Calculated properties

Experiment gives CdS (zincblende, F-43m) a band gap of 2.4 eV (300 K, direct). When CdS (cadmium sulphide) (P6₃mc) is calculated with B3LYP, the calculated E_g is 2.47 eV.
We ran DFT-PBE on a sheet of SnO (tin monoxide) and found that its formation energy from the elements is -1.25 eV/atom.
We ran Stillinger-Weber (force field) on a sheet of WSeTe (+0.5% biaxial strain in its plane) (remark: without LO-TO splitting) and found that its maximum zone-center phonon frequency (no LO-TO splitting) is 343 1/cm.
When GaAlNAs (Cm) (Cm order with 58% unlike pairs) is calculated with PET-OMat-S (machine-learned potential), the formation energy from the elements is -0.47 eV/atom.